DFT results

CoV2S6 in C2/m, at 600 K
functional: r2SCAN+rVV10
frequency below which heat is carried (50%): 71 cm-1
frequency below which heat is carried (90%): 195 cm-1

NiZrGe half-Heusler, p-type carriers
functional: r2SCAN+SOC
remark: The undoped crystal's own electrons and holes change the coefficient by 10 μV/K or more up to 10¹⁸ per cm³ at 600 K and up to 10¹⁹ at 900 K, and the second set's often at heavier doping and lower temperature too. Those values, of which some even have their sign reversed, hang on the gap, and on giving electrons and holes the same relaxation time. HSE06 gives these bands a gap of 0.82 eV
Seebeck coefficient at 900 K (doping 1e+18 per cm³): -14 μV/K
Seebeck coefficient at 900 K (doping 1e+19 per cm³): 445 μV/K
Seebeck coefficient at 900 K (doping 1e+20 per cm³): 377 μV/K
Seebeck coefficient at 900 K (doping 1e+21 per cm³): 195 μV/K